DFT results

r2SCAN run on Ga3As2P (I-4m2), (100) surface, 10.0 Å film finished: calculated minimum direct band gap = 1.577 eV